Computed values

CCSD(T)//ωB97X-D3(BJ) gives the gas-phase dissociation AlH2(OtBu) → AlH(OtBu) + H (remark: not checked against measurements) a bond strength (BDE, 0 K) of 3.60 eV.
CCSD(T)//ωB97X-D3(BJ) predicts that the reaction NH2Br(g) → NH2(g) + Br(g) (remark: not checked against measurements) has a bond strength (BDE, 0 K) of 2.11 eV.
r²SCAN-D4//ωB97X-D3(BJ) gives the gas-phase dissociation PdH(acac) → Pd(acac) + H (acac: acetylacetonato) (remark: not checked against measurements) a bond strength (BDE, 0 K) of 2.39 eV.
r²SCAN-D4//ωB97X-D3(BJ) gives the SiH3 + CF3 dissociation channel of the isolated SiH3(CF3) molecule (remark: not checked against measurements) a bond strength (BDE, 0 K) of 3.30 eV.
B2GP-PLYP-D3(BJ)//ωB97X-D3(BJ) gives the reaction AlFCl(g) → AlF(g) + Cl(g) (remark: not checked against measurements) a bond strength (BDE, 0 K) of 2.89 eV.
PBE0-D3(BJ)//ωB97X-D3(BJ) predicts that the gas-phase dissociation Si(allyl)(OMe)3 → Si(allyl)(OMe)2 + OCH3 (remark: not checked against measurements) has a bond strength (BDE, 0 K) of 4.70 eV.
r²SCAN-D4//ωB97X-D3(BJ) gives the gas-phase dissociation RuMe(CO) → RuMe + CO (remark: not checked against measurements) a bond strength (BDE, 0 K) of 2.45 eV.
B2GP-PLYP-D3(BJ)//ωB97X-D3(BJ) gives the reaction ZnCl(NC4H8)(g) → Zn(NC4H8)(g) + Cl(g) (ligand: pyrrolidino) (remark: not checked against measurements) a bond strength (BDE, 0 K) of 4.52 eV.
CCSD(T)//ωB97X-D3(BJ) predicts that the reaction SiH3Cl(g) → SiH2Cl(g) + H(g) (remark: not checked against measurements) has a bond strength (BDE, 0 K) of 3.90 eV.
ωB97M-V//ωB97X-D3(BJ) gives the reaction TaH3(g) → TaH2(g) + H(g) (remark: not checked against measurements; a ground state's spin is unsure) a bond strength (BDE, 0 K) of 3.21 eV.
B2GP-PLYP-D3(BJ)//ωB97X-D3(BJ) gives the gas-phase dissociation GeMe3(OH) → GeMe2(OH) + CH3 (remark: not checked against measurements) a bond strength (BDE, 0 K) of 3.36 eV.
ωB97M-V//ωB97X-D3(BJ) predicts that the gas-phase dissociation SI → S + I (remark: not checked against measurements) has a bond strength (BDE, 0 K) of 2.16 eV.
PBE0-D3(BJ)//ωB97X-D3(BJ) predicts that the reaction HfF4(NH3)(g) → HfF3(NH3)(g) + F(g) (remark: not checked against measurements) has a bond strength (BDE, 0 K) of 6.86 eV.
B2GP-PLYP-D3(BJ)//ωB97X-D3(BJ) gives the reaction IrO2I2(g) → IrO2I(g) + I(g) (remark: not checked against measurements; spin-contaminated) a bond strength (BDE, 0 K) of 0.28 eV.
ωB97M-V//ωB97X-D3(BJ) predicts that the gas-phase dissociation Htfac → tfac + H (parent molecule: trifluoroacetylacetone (enol), tfac: the neutral radical of the trifluoroacetylacetonato ligand) (remark: not checked against measurements) has a bond strength (BDE, 0 K) of 4.06 eV.
PBE0-D3(BJ)//ωB97X-D3(BJ) gives the gas-phase dissociation CH2tBu → Me2C=CH2 + CH3 (parent molecule: neopentyl radical) (remark: not checked against measurements) a bond strength (BDE, 0 K) of 0.93 eV.